First-principles data

We ran PBEsol on a neutral vacancy on the H sublattice in LiNiH$_3$ (space group Pm$\bar{3}$m) (40-atom cell, from the pure elements) and found that its ΔE$_f$ is 0.75 eV. When a neutral vacancy on the Zn sublattice (5-fold site) in Ca$_2$Zn$_3$Ga$_4$Al (space group P$\bar{4}$m2) (40-atom cell, from the pure elements) is calculated with r²SCAN+SOC (remark: doubtful: it includes the strain energy of another functional's geometry), the ΔE$_f$ is 1.06 eV.